Calculated properties

- α-cristobalite SiO2 (101) with silanol number αOH = 4.9 nm⁻² (single silanols), C atom (in C6H6N; bonded to H and 2 C; one of 5 alike) of the adsorbed product of the step OH* + aniline → NHPh* + H2O, coverage = 0.61/nm2: HSE06 ΔSCF on r2SCAN+rVV10 geometries (remark: not checked against measurements; the product may have lower forms) core-level C 1s binding-energy shift (relative to C bonded to H and 2 C in gaseous aniline, 1.39 and 1.40 Å from its heavy neighbours) 0.05 eV